crystal & space group & case & theory & remark & result \\
\hline
SnAlSr & P-6m2 & - & PET-OMat-S (machine-learned potential) & - & volume 29.9 Å³ per atom \\
marcasite-type FeSe2 & Pnnm & - & PBE & doubtful & longest distance from Fe to its first shell of neighbours 2.378 Å \\
Ru₇B₃ & P6₃mc & (10-10) plane strained biaxially by +2%, remaining dimensions unchanged & PBEsol & - & density of states within about 0.4 eV of the Fermi level 0.912 states/eV per atom; energy relative to the unstrained cell 18.93 meV/atom; mean in-plane stress, positive in tension 13.09 GPa \\
PdPtV₆ & P4/mmm & - & MACE-MPA-0 (machine-learned potential) & - & bulk modulus 201 GPa \\